DFT results

formula	symmetry	case	method	remark	cleaving energy [J/m2]
tetragonal copper tin oxide (CuSnO2)	P4mm	two-dimensional crystal, 1L	PBE+D3(BJ)	doubtful	0.4
ScSbSe2Te	R3m	sheet, 2 layers	MACE-MPA-0+D3(BJ) (machine-learned potential)	-	0.5
YTe3	Cmcm	sheet, 2 layers	PBE+D3(BJ)	doubtful	0.7
2H-NbS2	-	two-dimensional crystal, 1L	PBE+D3(BJ)	-	0.5
β-InSe	P63/mmc	sheet, 2 layers	PBE+D3(BJ)	-	0.3
rhombohedral platinum telluride (PtTe)	R-3m	two-dimensional crystal, 3 layers thick	PBE+D3(BJ)	-	1.0
monoclinic Sn3S2Se4	C2/m	two-dimensional crystal, 2 layers thick	PET-OMat-S+D3(BJ) (machine-learned potential)	-	0.4
trigonal TiPBr	P3m1	two-dimensional crystal, 5 layers thick	r2SCAN+D3(BJ)	-	0.5